Relaxed structures from a DFT study of Mo on Al's site in AlN (P63mc)

They can include metastable forms and reference structures, such as a clean host or a free molecule. Learned potentials proposed many of the starting structures, and made any amorphous part.

A periodic cell (Al79MoN80, charge -2, net moment 5 μB), relaxed in HSE06:
160
Lattice="-12.4285 0 0 6.2142 -5.3817 9.9579 -1.5536 13.4542 0" pbc="T T T"
Al -12.418 1.773 0.013
Al -9.332 1.772 0.011
Al -9.321 7.164 0.001
Al -10.888 9.883 0.005
Al -1.54 9.884 0.006
Al -9.35 12.558 0.009
Al -6.215 12.563 0.007
Al -3.08 12.56 0.009
Mo -12.427 12.56 0.2
N -7.753 -0.902 1.924
N -4.661 -0.893 1.908
N -1.568 -0.9 1.926
N -9.317 1.812 1.926
N -6.216 1.788 1.897
N -3.105 1.793 1.901
N -0.006 1.815 1.931
N -10.877 4.488 1.905
N -7.759 4.487 1.896
N -4.66 4.478 1.889
N -1.56 4.491 1.901
N -9.319 7.164 1.9
N -6.21 7.175 1.889
N -3.112 7.166 1.895
N -0.001 7.178 1.9
N -10.864 9.853 1.919
N -7.766 9.866 1.899
N -4.662 9.869 1.899
N -1.564 9.853 1.919
N -10.876 -0.896 2.363
Al -10.875 0.924 2.544
Al -7.778 0.89 2.495
Al -4.66 0.897 2.489
Al -1.545 0.892 2.498
Al -9.319 3.596 2.488
Al -6.214 3.579 2.475
Al -3.104 3.585 2.483
Al -0.005 3.598 2.498
Al -10.878 6.279 2.486
Al -7.763 6.277 2.477
Al -4.662 6.272 2.476
Al -1.554 6.282 2.483
Al -9.319 8.963 2.481
Al -6.213 8.972 2.475
Al -3.111 8.964 2.479
Al 0 8.98 2.494
Al -10.854 11.647 2.541
Al -1.575 11.647 2.542
Al -7.763 11.662 2.491
Al -4.666 11.664 2.492
N -6.204 -1.792 4.39
N -3.118 -1.791 4.391
N -7.768 0.897 4.402
N -4.659 0.896 4.394
N -1.555 0.899 4.406
N -9.321 3.602 4.388
N -6.213 3.578 4.368
N -3.103 3.586 4.381
N -0.007 3.607 4.404
N -7.765 6.276 4.371
N -4.661 6.27 4.37
N -1.552 6.279 4.38
N 1.549 6.279 4.383
N -9.317 8.96 4.375
N -6.214 8.97 4.37
N -3.112 8.96 4.373
N -0.001 8.966 4.399
N -9.271 -1.824 4.454
N -0.052 -1.824 4.454
N 1.552 0.959 4.458
Al 1.553 -0.897 4.877
Al -7.752 -0.9 5.001
Al -4.661 -0.901 4.989
Al -1.57 -0.899 5.002
Al -9.314 1.813 5.001
Al -6.214 1.792 4.98
Al -3.108 1.795 4.985
Al -0.008 1.813 5.002
Al -7.761 4.482 4.962
Al -4.663 4.475 4.96
Al -1.561 4.494 4.988
Al 1.556 4.491 4.988
Al -9.321 7.175 4.962
Al -6.213 7.176 4.962
Al -3.108 7.176 4.961
Al -0.001 7.174 4.984
Al -7.772 9.865 4.963
Al -4.656 9.866 4.963
Al -1.564 9.85 4.996
Al 1.563 9.85 4.996
N -6.232 -3.584 6.842
N -3.088 -3.583 6.842
N 1.553 -0.895 6.845
N -7.759 4.466 6.84
N -4.665 4.463 6.838
N -9.332 7.185 6.841
N -6.212 7.175 6.842
N -3.095 7.185 6.839
N 0.003 -3.599 6.89
N 3.104 -3.599 6.891
N -7.757 -0.893 6.897
N -4.66 -0.906 6.89
N -1.564 -0.891 6.898
N -6.21 1.786 6.878
N -3.111 1.794 6.884
N -0.011 1.807 6.9
N 3.118 1.803 6.897
N -1.562 4.491 6.888
N 1.559 4.49 6.889
N 0 7.169 6.882
Al 0.007 -1.792 7.444
Al 3.1 -1.792 7.444
Al 1.555 0.892 7.444
Al -7.777 6.271 7.44
Al -4.649 6.27 7.438
Al -6.214 8.983 7.44
Al -6.213 -1.812 7.489
Al -3.108 -1.811 7.49
Al -7.763 0.897 7.478
Al -4.661 0.889 7.476
Al -1.559 0.9 7.479
Al -6.213 3.588 7.462
Al -3.121 3.594 7.485
Al -0.002 3.602 7.48
Al 3.122 3.6 7.488
Al -1.566 6.289 7.486
Al 1.565 6.29 7.486
Al -3.113 8.964 7.467
Al 0 8.962 7.477
Al 3.113 8.964 7.468
N -4.662 -4.248 9.244
N -4.462 6.159 9.242
N 4.463 6.161 9.244
N -1.542 -4.477 9.361
N 1.554 -4.479 9.376
N 4.649 -4.475 9.363
N -6.237 -1.779 9.384
N -3.085 -1.778 9.385
N 0.006 -1.794 9.358
N 3.101 -1.79 9.359
N -4.661 0.884 9.374
N -1.546 0.898 9.375
N 1.549 0.89 9.357
N 4.658 0.897 9.375
N -6.214 3.566 9.357
N -3.103 3.556 9.38
N 0.001 3.599 9.376
N 3.1 3.563 9.382
N -1.535 6.294 9.381
N 1.535 6.296 9.381
Al -0.004 -3.589 9.948
Al 1.552 -0.9 9.943
Al 0.004 1.802 9.944
Al 3.101 1.788 9.95
Al 3.11 -3.586 9.951
Al -4.662 -0.918 9.957
Al -1.544 -0.897 9.951
Al 4.654 -0.896 9.954
Al -6.213 1.792 9.956
Al -1.568 4.497 9.951
Al 1.566 4.502 9.952

A periodic cell (Al79MoN80, charge -1, net moment 4 μB), relaxed in HSE06:
160
Lattice="-12.4285 0 0 6.2142 -5.3817 9.9579 -1.5536 13.4542 0" pbc="T T T"
Al -12.459 1.827 0.006
Al -9.314 1.796 0.006
Al -7.755 4.489 0.004
Al -4.664 4.484 0
Al -1.57 4.499 0.002
Al -9.31 7.148 0.006
Al -6.211 7.181 0
Al -3.12 7.166 0.004
Al -10.861 9.819 0.003
Al -9.327 12.56 0.005
Al -6.217 12.563 0.005
N -7.757 -0.9 1.912
N -4.659 -0.892 1.906
N -1.559 -0.895 1.906
N -9.316 1.807 1.914
N -6.215 1.791 1.898
N -3.108 1.794 1.9
N -0.007 1.808 1.912
N -10.877 4.484 1.901
N -7.761 4.49 1.908
N -4.661 4.484 1.904
N -1.559 4.489 1.903
N -9.315 7.163 1.909
N -6.211 7.176 1.903
N -3.113 7.168 1.907
N -0.001 7.172 1.899
N -10.869 9.853 1.906
N -7.764 9.864 1.905
N -4.662 9.867 1.904
N -1.556 9.858 1.904
N -10.87 -0.894 2.054
Al -10.874 0.909 2.501
Al -7.774 0.893 2.489
Al -4.661 0.897 2.49
Al -1.55 0.895 2.49
Al -9.321 3.594 2.489
Al -6.214 3.581 2.485
Al -3.105 3.586 2.488
Al -0.003 3.594 2.494
Al -10.877 6.275 2.487
Al -7.759 6.279 2.501
Al -4.665 6.277 2.498
Al -1.554 6.279 2.489
Al -9.319 8.963 2.484
Al -6.212 8.968 2.492
Al -3.107 8.969 2.482
Al 0 8.971 2.488
Al -10.866 11.655 2.499
Al -7.763 11.662 2.487
Al -4.66 11.665 2.486
Al -1.558 11.657 2.494
N -9.308 -1.803 4.407
N -6.21 -1.789 4.386
N -3.109 -1.789 4.385
N -0.012 -1.8 4.403
N -7.769 0.898 4.393
N -4.66 0.896 4.392
N -1.553 0.899 4.394
N 1.552 0.916 4.41
N -9.323 3.595 4.389
N -6.214 3.579 4.379
N -3.102 3.584 4.385
N -0.002 3.596 4.397
N -7.758 6.282 4.405
N -4.666 6.277 4.404
N -1.551 6.277 4.385
N 1.551 6.277 4.385
N -9.323 8.967 4.379
N -6.213 8.964 4.401
N -3.106 8.968 4.379
N 0 8.967 4.389
Al -7.765 -0.897 4.981
Al -4.659 -0.9 4.982
Al -1.555 -0.897 4.982
Al 1.554 -0.895 4.956
Al -9.321 1.8 4.983
Al -6.215 1.789 4.98
Al -3.106 1.791 4.981
Al -0.002 1.8 4.985
Al -7.765 4.477 4.972
Al -4.661 4.47 4.967
Al -1.556 4.488 4.985
Al 1.555 4.488 4.985
Al -9.326 7.178 4.971
Al -6.211 7.178 5.016
Al -3.101 7.179 4.969
Al 0 7.175 4.98
Al -7.777 9.872 4.964
Al -4.652 9.872 4.967
Al -1.554 9.865 4.978
Al 1.554 9.863 4.98
N -6.238 -3.572 6.847
N -4.658 4.452 6.849
N -3.089 -3.575 6.852
N 0.004 -3.588 6.876
N 3.102 -3.588 6.878
N -7.771 -0.892 6.88
N -4.66 -0.904 6.884
N -1.551 -0.894 6.881
N 1.552 -0.895 6.87
N -6.213 1.783 6.878
N -3.105 1.784 6.879
N -0.002 1.8 6.886
N 3.107 1.795 6.881
N -7.765 4.463 6.856
N -1.557 4.486 6.886
N 1.556 4.488 6.886
N -9.335 7.185 6.855
N -3.091 7.182 6.854
N 0 7.175 6.876
N -6.207 7.18 6.955
Al -4.613 6.239 7.446
Al -6.221 9.034 7.442
Al -6.223 -1.79 7.477
Al -3.1 -1.794 7.481
Al 0.003 -1.794 7.462
Al 3.103 -1.792 7.461
Al -7.771 0.898 7.471
Al -4.659 0.89 7.473
Al -1.55 0.895 7.473
Al 1.552 0.896 7.463
Al -6.213 3.58 7.465
Al -3.106 3.576 7.48
Al 0 3.593 7.477
Al 3.109 3.586 7.48
Al -7.807 6.253 7.461
Al -1.552 6.283 7.483
Al 1.554 6.285 7.48
Al -3.106 8.969 7.462
Al -0.001 8.968 7.468
Al 3.104 8.971 7.464
N -4.688 -4.202 9.279
N -4.447 6.113 9.283
N 4.467 6.158 9.292
N -1.538 -4.475 9.354
N 1.552 -4.479 9.368
N 4.644 -4.474 9.361
N -6.248 -1.752 9.372
N -3.081 -1.767 9.378
N 0.006 -1.794 9.367
N 3.098 -1.789 9.367
N -4.659 0.888 9.372
N -1.538 0.892 9.372
N 1.547 0.889 9.367
N 4.649 0.902 9.371
N -3.084 3.535 9.376
N -6.216 3.563 9.361
N 0.001 3.59 9.374
N 3.088 3.554 9.376
N -1.531 6.286 9.377
N 1.527 6.288 9.375
Mo -6.145 7.233 9.896
Al 0.001 -3.587 9.952
Al 3.101 -3.584 9.954
Al -4.662 -0.911 9.954
Al -6.216 1.782 9.955
Al -1.559 4.489 9.955
Al 1.557 4.493 9.955
Al 4.653 4.467 9.955
Al 3.101 7.177 9.957

A periodic cell (Al79MoN80, net moment 1 μB), relaxed in HSE06:
160
Lattice="-12.4285 0 0 6.2142 -5.3817 9.9579 -1.5536 13.4542 0" pbc="T T T"
Al -12.424 1.793 0.001
Al -3.109 1.794 0
Al -10.874 4.483 0.001
Al -7.77 4.484 -0.001
Al -4.67 4.476 0.002
Al -1.548 4.476 0.005
Al -12.429 7.176 0.002
Al -9.322 7.175 0.003
Al -6.218 7.174 0.002
Al -3.107 12.558 0.001
N -10.851 -0.865 1.898
N -7.767 -0.891 1.899
N -4.677 -0.872 1.897
N -1.554 -0.904 1.903
N -9.315 1.805 1.9
N -6.225 1.793 1.901
N -3.109 1.789 1.9
N 0.006 1.787 1.905
N -10.875 4.482 1.904
N -7.772 4.486 1.903
N -4.681 4.451 1.902
N -1.54 4.455 1.903
N -3.126 6.989 1.864
N -9.326 7.173 1.907
N -6.22 7.173 1.907
N -0.007 7.177 1.907
N -10.847 9.871 1.897
N -7.793 9.87 1.898
N -4.827 9.943 1.863
N -1.372 9.973 1.854
Mo -3.049 9.005 2.15
Al -10.86 0.914 2.496
Al -7.772 0.898 2.493
Al -4.67 0.909 2.49
Al -1.555 0.899 2.489
Al -9.32 3.592 2.496
Al -6.23 3.577 2.497
Al -3.11 3.582 2.488
Al 0.008 3.576 2.497
Al -4.692 6.23 2.511
Al -1.543 6.237 2.508
Al -10.877 6.272 2.495
Al -7.774 6.274 2.496
Al -9.319 8.969 2.496
Al -6.267 8.968 2.512
Al 0.065 8.965 2.513
Al -10.868 11.665 2.488
Al -7.771 11.664 2.487
Al -4.69 11.693 2.506
Al -1.522 11.725 2.511
N -9.319 -1.793 4.39
N -6.215 -1.792 4.39
N -3.111 -1.782 4.394
N 0.008 -1.78 4.396
N -7.772 0.899 4.397
N -4.664 0.9 4.391
N -1.554 0.898 4.388
N 1.56 0.903 4.399
N -9.322 3.59 4.4
N -6.222 3.588 4.401
N -3.109 3.586 4.389
N 0.004 3.587 4.399
N -7.771 6.275 4.399
N -4.669 6.272 4.399
N -1.548 6.271 4.395
N 1.552 6.275 4.398
N -9.321 8.971 4.395
N -6.224 8.968 4.4
N -3.102 8.974 4.369
N 0.013 8.971 4.398
Al -3.105 7.192 4.948
Al -4.645 9.863 4.949
Al -7.767 -0.897 4.979
Al -4.665 -0.894 4.984
Al -1.554 -0.896 4.982
Al 1.561 -0.894 4.986
Al -9.32 1.801 4.995
Al -6.215 1.792 4.981
Al -3.108 1.793 4.979
Al -0.001 1.791 4.98
Al -7.773 4.484 4.995
Al -4.66 4.482 4.983
Al -1.556 4.481 4.982
Al 1.556 4.483 4.993
Al -9.323 7.178 4.98
Al -6.214 7.176 4.984
Al -0.003 7.176 4.983
Al -7.769 9.87 4.987
Al -1.565 9.862 4.958
Al 1.558 9.871 4.99
N -6.216 -3.586 6.884
N -3.107 -3.586 6.866
N 0.001 -3.586 6.868
N 3.109 -3.585 6.887
N -7.768 -0.899 6.879
N -4.662 -0.896 6.883
N -1.554 -0.896 6.88
N 1.557 -0.898 6.881
N -6.212 1.791 6.878
N -3.108 1.792 6.88
N -0.004 1.791 6.876
N 3.107 1.802 6.906
N -7.775 4.482 6.908
N -4.658 4.484 6.879
N -1.555 4.484 6.878
N 1.56 4.481 6.904
N -9.322 7.18 6.877
N -6.212 7.177 6.88
N -3.107 7.176 6.867
N -0.002 7.178 6.879
Al -6.213 -1.794 7.472
Al -3.107 -1.797 7.463
Al -0.002 -1.797 7.463
Al 3.108 -1.792 7.474
Al -7.76 0.892 7.466
Al -4.659 0.896 7.472
Al -1.556 0.895 7.471
Al 1.544 0.893 7.466
Al -6.204 3.583 7.461
Al -3.106 3.586 7.467
Al -0.009 3.582 7.463
Al 3.105 3.588 7.512
Al -7.766 6.293 7.462
Al -4.656 6.281 7.461
Al -1.558 6.281 7.462
Al 1.552 6.289 7.464
Al -6.208 8.975 7.461
Al -3.108 8.97 7.453
Al -0.004 8.974 7.464
Al 3.108 8.972 7.474
N -4.656 -4.476 9.364
N -1.555 -4.484 9.36
N 1.549 -4.477 9.365
N 4.662 -4.482 9.375
N -6.211 -1.797 9.37
N -3.108 -1.792 9.366
N -0.007 -1.796 9.364
N 3.106 -1.791 9.374
N -4.661 0.897 9.374
N -1.557 0.896 9.372
N 1.537 0.886 9.357
N 4.675 0.886 9.359
N -6.194 3.581 9.353
N -3.106 3.584 9.365
N -0.016 3.579 9.354
N -7.762 6.303 9.354
N -4.659 6.28 9.366
N -1.554 6.279 9.366
N 1.551 6.299 9.357
N 3.106 3.588 9.477
Al 3.108 1.732 9.947
Al 1.501 4.518 9.944
Al 4.718 4.52 9.917
Al -3.103 -3.583 9.955
Al -0.006 -3.587 9.956
Al -4.649 4.486 9.955
Al -1.56 4.485 9.956
Al -6.204 7.19 9.954
Al -3.106 7.179 9.955
Al -0.006 7.187 9.956

A periodic cell (Al79MoN80, charge +1, net moment 2 μB), relaxed in HSE06:
160
Lattice="-12.4285 0 0 6.2142 -5.3817 9.9579 -1.5536 13.4542 0" pbc="T T T"
Al -12.469 1.848 0.014
Al -9.282 1.847 0.015
Al -6.207 1.798 0.001
Al -3.115 1.8 0.001
Al -10.875 4.495 0.001
Al -7.757 4.497 0.007
Al -4.662 4.484 0.007
Al -1.563 4.498 0.002
Al -12.43 7.169 0
Al -9.311 7.162 0.006
Al -6.212 7.174 0.009
Al -3.119 7.163 0.007
Al -10.85 9.806 0.015
Al -1.579 9.806 0.015
Al -7.759 9.859 0.005
Al -4.669 9.86 0.006
Al -9.261 12.566 0.016
Al -6.214 12.558 0.003
Al -3.168 12.567 0.015
N -10.875 -0.897 1.882
N -7.764 -0.897 1.901
N -4.66 -0.896 1.901
N -1.557 -0.896 1.9
N -9.318 1.798 1.9
N -6.214 1.792 1.899
N -3.107 1.793 1.899
N -0.003 1.798 1.899
N -10.875 4.484 1.899
N -7.766 4.487 1.91
N -4.661 4.485 1.91
N -1.554 4.486 1.901
N -9.317 7.172 1.909
N -6.213 7.175 1.914
N -3.111 7.172 1.91
N 0 7.177 1.899
N -10.873 9.862 1.9
N -7.765 9.865 1.909
N -4.663 9.866 1.909
N -1.555 9.862 1.9
Al -10.875 0.914 2.49
Al -7.764 0.9 2.496
Al -4.66 0.898 2.492
Al -1.557 0.9 2.496
Al -9.323 3.595 2.495
Al -6.213 3.585 2.491
Al -3.105 3.587 2.491
Al -0.001 3.596 2.496
Al -10.876 6.278 2.489
Al -7.764 6.279 2.504
Al -4.663 6.277 2.503
Al -1.553 6.278 2.49
Al -9.316 8.965 2.495
Al -6.214 8.966 2.502
Al -3.112 8.965 2.495
Al 0 8.965 2.496
Al -10.861 11.652 2.491
Al -7.762 11.66 2.496
Al -4.666 11.66 2.496
Al -1.567 11.653 2.491
N -9.324 -1.792 4.383
N -6.215 -1.789 4.391
N -3.106 -1.79 4.391
N 0.003 -1.792 4.383
N -7.769 0.898 4.391
N -4.66 0.898 4.391
N -1.552 0.897 4.389
N 1.552 0.894 4.382
N -9.325 3.586 4.39
N -6.215 3.583 4.39
N -3.104 3.585 4.389
N 0 3.587 4.391
N -7.764 6.281 4.418
N -4.665 6.28 4.418
N -1.551 6.277 4.389
N 1.551 6.277 4.388
N -9.325 8.972 4.39
N -6.214 8.966 4.417
N -3.104 8.972 4.391
N 0 8.971 4.391
Al -7.771 -0.894 4.98
Al -4.66 -0.893 4.981
Al -1.551 -0.893 4.98
Al 1.553 -0.896 4.982
Al -9.324 1.792 4.979
Al -6.214 1.79 4.981
Al -3.105 1.791 4.98
Al 0 1.794 4.981
Al -7.77 4.471 4.972
Al -4.658 4.471 4.972
Al -1.552 4.483 4.979
Al 1.551 4.484 4.98
Al -9.333 7.18 4.971
Al -6.214 7.175 5.001
Al -3.096 7.179 4.972
Al 0 7.175 4.977
Al -7.777 9.874 4.973
Al -4.651 9.875 4.974
Al -1.55 9.869 4.981
Al 1.55 9.869 4.98
N -6.227 -3.576 6.872
N -3.094 -3.576 6.873
N 0.002 -3.585 6.881
N 3.105 -3.584 6.88
N -7.774 -0.894 6.878
N -4.66 -0.897 6.881
N -1.547 -0.895 6.878
N 1.553 -0.897 6.879
N -6.215 1.79 6.882
N -3.103 1.787 6.879
N 0.003 1.793 6.879
N 3.102 1.788 6.878
N -7.772 4.467 6.873
N -4.657 4.466 6.873
N -1.552 4.483 6.881
N 1.553 4.484 6.881
N -9.336 7.182 6.872
N -3.092 7.181 6.872
N 0 7.178 6.876
N -6.214 7.176 6.974
Al -7.815 6.251 7.416
Al -4.614 6.25 7.416
Al -6.214 9.025 7.417
Al -6.221 -1.779 7.464
Al -3.1 -1.779 7.466
Al 0.002 -1.792 7.472
Al 3.104 -1.79 7.47
Al -7.773 0.898 7.468
Al -4.658 0.898 7.469
Al -1.548 0.897 7.47
Al 1.551 0.894 7.472
Al -6.214 3.579 7.464
Al -3.097 3.575 7.467
Al 0.001 3.584 7.471
Al 3.096 3.575 7.466
Al -1.542 6.275 7.464
Al 1.542 6.276 7.464
Al -3.1 8.974 7.463
Al 0 8.971 7.466
Al 3.1 8.975 7.463
N -4.661 -4.364 9.338
N -7.87 6.219 9.337
N -4.56 6.219 9.338
N -1.556 -4.486 9.369
N 1.554 -4.486 9.368
N 4.663 -4.485 9.369
N -6.223 -1.769 9.364
N -3.098 -1.769 9.367
N 0 -1.795 9.373
N 3.106 -1.792 9.371
N -4.659 0.903 9.371
N -1.546 0.898 9.372
N 1.548 0.891 9.373
N 4.655 0.905 9.37
N -6.215 3.592 9.369
N -3.091 3.57 9.369
N 0.001 3.582 9.372
N 3.09 3.57 9.369
N -1.537 6.271 9.366
N 1.537 6.272 9.366
Mo -6.215 7.176 9.783

A periodic cell (Al79MoN80, charge +2, net moment 1 μB), relaxed in HSE06:
160
Lattice="-12.4285 0 0 6.2142 -5.3817 9.9579 -1.5536 13.4542 0" pbc="T T T"
Al -12.476 1.841 0.012
Al -9.274 1.84 0.013
Al -6.201 1.807 0.003
Al -3.12 1.809 0.003
Al -10.875 4.494 0
Al -7.76 4.494 0.006
Al -4.662 4.489 0.009
Al -1.56 4.495 0.001
Al -9.312 7.163 0.003
Al -6.214 7.174 0.01
Al -3.117 7.163 0.006
Al -10.854 9.787 0.011
Al -1.575 9.786 0.012
Al -7.757 9.86 0.006
Al -4.672 9.86 0.007
Al -9.236 12.594 0.024
Al -6.214 12.561 0.002
Al -3.193 12.594 0.024
N -10.875 -0.906 1.836
N -7.766 -0.895 1.901
N -4.66 -0.895 1.899
N -1.555 -0.895 1.901
N -9.322 1.791 1.893
N -6.215 1.792 1.9
N -3.105 1.793 1.899
N 0 1.791 1.892
N -10.875 4.483 1.898
N -7.768 4.484 1.908
N -4.66 4.485 1.911
N -1.552 4.484 1.899
N -9.319 7.173 1.906
N -6.214 7.175 1.917
N -3.109 7.173 1.907
N 0 7.178 1.896
N -10.873 9.863 1.889
N -7.766 9.867 1.908
N -4.662 9.867 1.908
N -1.555 9.863 1.89
Al -10.876 0.939 2.499
Al -7.761 0.904 2.502
Al -4.66 0.9 2.494
Al -1.56 0.904 2.502
Al -9.323 3.597 2.494
Al -6.213 3.587 2.492
Al -3.105 3.588 2.491
Al -0.002 3.598 2.494
Al -10.876 6.277 2.488
Al -7.767 6.277 2.499
Al -4.661 6.276 2.499
Al -1.552 6.276 2.489
Al -9.312 8.96 2.494
Al -6.214 8.967 2.499
Al -3.117 8.96 2.495
Al 0 8.96 2.497
Al -10.833 11.631 2.506
Al -1.596 11.631 2.507
Al -7.756 11.659 2.499
Al -4.672 11.659 2.499
N -9.328 -1.789 4.379
N -6.216 -1.789 4.391
N -3.104 -1.789 4.391
N 0.007 -1.79 4.379
N -7.771 0.898 4.391
N -4.66 0.898 4.391
N -1.55 0.897 4.39
N 1.552 0.889 4.376
N -9.326 3.582 4.39
N -6.215 3.584 4.394
N -3.103 3.585 4.391
N 0.001 3.584 4.388
N -7.769 6.278 4.415
N -4.66 6.279 4.416
N -1.55 6.277 4.389
N 1.55 6.277 4.388
N -9.327 8.974 4.39
N -6.214 8.97 4.413
N -3.101 8.974 4.391
N 0 8.973 4.387
Al -7.768 -0.891 4.983
Al -4.66 -0.892 4.981
Al -1.553 -0.891 4.984
Al 1.553 -0.895 4.992
Al -9.323 1.791 4.982
Al -6.212 1.789 4.98
Al -3.106 1.792 4.98
Al -0.002 1.794 4.984
Al -7.771 4.47 4.968
Al -4.657 4.47 4.967
Al -1.551 4.482 4.977
Al 1.55 4.483 4.978
Al -9.336 7.18 4.968
Al -6.214 7.174 4.971
Al -3.093 7.179 4.968
Al 0 7.175 4.976
Al -7.778 9.875 4.97
Al -4.651 9.875 4.971
Al -1.548 9.867 4.984
Al 1.548 9.867 4.983
N -6.224 -3.58 6.875
N -3.097 -3.581 6.876
N 0.003 -3.582 6.88
N 3.104 -3.582 6.879
N -7.773 -0.896 6.878
N -4.66 -0.897 6.88
N -1.547 -0.896 6.879
N 1.553 -0.896 6.88
N -6.215 1.79 6.881
N -3.103 1.789 6.88
N 0.003 1.792 6.879
N 3.102 1.789 6.878
N -7.773 4.472 6.88
N -4.657 4.473 6.88
N -1.551 4.484 6.88
N 1.552 4.485 6.879
N -9.333 7.181 6.879
N -6.215 7.17 6.939
N -3.096 7.181 6.879
N 0 7.18 6.877
Al -7.803 6.259 7.373
Al -4.626 6.259 7.374
Al -6.214 9.008 7.386
Al -6.218 -1.78 7.461
Al -3.102 -1.78 7.462
Al 0.002 -1.789 7.475
Al 3.104 -1.789 7.473
Al -7.772 0.897 7.467
Al -4.658 0.897 7.467
Al -1.548 0.897 7.47
Al 1.55 0.895 7.476
Al -6.214 3.576 7.455
Al -3.093 3.575 7.46
Al 0.001 3.583 7.469
Al 3.092 3.576 7.461
Al -1.54 6.274 7.461
Al 1.541 6.274 7.461
Al -3.097 8.978 7.461
Al 0 8.973 7.467
Al 3.097 8.979 7.46
N -4.661 -4.455 9.332
N -1.552 -4.479 9.367
N 1.554 -4.485 9.369
N 4.659 -4.478 9.366
N -6.215 -1.783 9.362
N -3.106 -1.783 9.365
N 0 -1.79 9.374
N 3.106 -1.788 9.372
N -4.658 0.903 9.369
N -1.549 0.897 9.372
N 1.549 0.896 9.375
N 4.657 0.904 9.369
N -6.214 3.598 9.363
N -3.095 3.582 9.366
N 0 3.584 9.373
N 3.094 3.581 9.366
N -7.827 6.277 9.365
N -4.603 6.278 9.364
N -1.543 6.273 9.366
N 1.543 6.273 9.365
Mo -6.216 7.137 9.844
Al -6.215 1.781 9.956

A periodic cell (Al79MoN80, charge +3), relaxed in HSE06:
160
Lattice="-12.4285 0 0 6.2142 -5.3817 9.9579 -1.5536 13.4542 0" pbc="T T T"
Al -6.194 1.807 0.002
Al -3.127 1.808 0.002
Al -12.511 1.857 0.018
Al -9.238 1.856 0.019
Al -10.874 4.496 0.003
Al -7.757 4.498 0.005
Al -4.662 4.489 0.01
Al -1.564 4.497 0.001
Al -12.428 7.152 -0.001
Al -9.313 7.162 0.002
Al -6.213 7.174 0.012
Al -3.116 7.161 0.005
Al -10.863 9.764 0.017
Al -1.565 9.764 0.018
Al -7.758 9.857 0.006
Al -4.67 9.857 0.007
Al -9.23 12.598 0.017
Al -3.198 12.599 0.017
N -10.874 -0.897 1.796
N -7.769 -0.895 1.889
N -4.66 -0.895 1.893
N -1.552 -0.895 1.889
N -9.32 1.792 1.89
N -6.216 1.79 1.897
N -3.104 1.791 1.896
N -0.001 1.792 1.888
N -10.875 4.482 1.899
N -7.767 4.484 1.906
N -4.66 4.483 1.91
N -1.553 4.484 1.897
N -9.321 7.174 1.905
N -6.213 7.176 1.921
N -3.107 7.174 1.906
N 0 7.178 1.896
N -10.876 9.866 1.89
N -7.768 9.869 1.907
N -4.659 9.869 1.907
N -1.551 9.867 1.89
Al -7.756 0.905 2.506
Al -4.659 0.9 2.493
Al -1.565 0.906 2.506
Al -10.875 0.993 2.523
Al -9.319 3.607 2.497
Al -6.211 3.587 2.491
Al -3.106 3.588 2.491
Al -0.005 3.608 2.498
Al -10.876 6.277 2.49
Al -7.768 6.276 2.495
Al -4.659 6.273 2.495
Al -1.552 6.275 2.49
Al -9.308 8.956 2.495
Al -6.214 8.969 2.496
Al -3.12 8.956 2.496
Al 0 8.954 2.504
Al -10.794 11.614 2.522
Al -1.634 11.614 2.522
Al -7.75 11.658 2.496
Al -4.677 11.658 2.497
N -9.33 -1.787 4.377
N -6.218 -1.787 4.388
N -3.101 -1.787 4.389
N 0.009 -1.787 4.377
N -7.771 0.896 4.39
N -4.659 0.897 4.388
N -1.549 0.896 4.389
N 1.553 0.887 4.377
N -9.326 3.58 4.39
N -6.215 3.582 4.393
N -3.102 3.583 4.39
N 0.002 3.581 4.388
N -7.773 6.276 4.413
N -4.656 6.278 4.414
N -1.549 6.276 4.39
N 1.55 6.276 4.389
N -9.328 8.976 4.391
N -6.214 8.976 4.412
N -3.099 8.976 4.392
N 0 8.972 4.39
Al -6.214 7.175 4.943
Al -7.766 -0.888 4.989
Al -4.659 -0.89 4.98
Al -1.555 -0.887 4.99
Al 1.553 -0.894 4.999
Al -9.318 1.792 4.99
Al -6.211 1.788 4.98
Al -3.107 1.792 4.981
Al -0.006 1.797 4.992
Al -7.77 4.467 4.965
Al -4.656 4.467 4.962
Al -1.551 4.48 4.978
Al 1.55 4.482 4.979
Al -9.338 7.179 4.964
Al -3.09 7.178 4.963
Al 0 7.172 4.977
Al -7.779 9.879 4.966
Al -4.648 9.878 4.966
Al -1.546 9.865 4.987
Al 1.547 9.865 4.987
N -6.221 -3.582 6.881
N -3.099 -3.582 6.882
N 0.003 -3.581 6.88
N 3.104 -3.581 6.879
N -7.773 -0.898 6.879
N -4.66 -0.898 6.878
N -1.547 -0.897 6.881
N 1.553 -0.896 6.881
N -6.215 1.788 6.88
N -3.104 1.789 6.88
N 0.004 1.791 6.881
N 3.103 1.789 6.881
N -7.77 4.474 6.883
N -4.659 4.474 6.882
N -1.551 4.482 6.879
N 1.553 4.483 6.879
N -9.329 7.181 6.881
N -6.214 7.176 6.904
N -3.099 7.181 6.881
N 0.001 7.179 6.878
Al -7.791 6.264 7.334
Al -4.637 6.264 7.332
Al -6.214 8.997 7.335
Al -6.216 -1.777 7.459
Al -3.103 -1.777 7.461
Al 0.003 -1.788 7.477
Al 3.104 -1.788 7.476
Al -7.771 0.896 7.468
Al -4.657 0.897 7.465
Al -1.549 0.898 7.472
Al 1.55 0.896 7.48
Al -6.214 3.571 7.452
Al -3.093 3.575 7.458
Al 0.001 3.582 7.47
Al 3.093 3.576 7.461
Al -1.541 6.27 7.455
Al 1.541 6.271 7.455
Al -3.094 8.978 7.454
Al 0 8.971 7.465
Al 3.094 8.979 7.454
N -4.661 -4.505 9.366
N -1.551 -4.484 9.362
N 1.554 -4.49 9.366
N 4.659 -4.483 9.361
N -6.212 -1.786 9.362
N -3.108 -1.787 9.364
N 0 -1.792 9.374
N 3.106 -1.791 9.372
N -4.657 0.9 9.368
N -1.549 0.899 9.373
N 1.55 0.896 9.377
N 4.657 0.902 9.368
N -6.214 3.587 9.362
N -3.1 3.587 9.365
N 0.001 3.585 9.374
N 3.1 3.587 9.367
N -7.75 6.29 9.366
N -4.678 6.29 9.366
N -1.553 6.27 9.362
N 1.553 6.27 9.362
Mo -6.214 7.176 9.9
Al 0 7.176 9.954
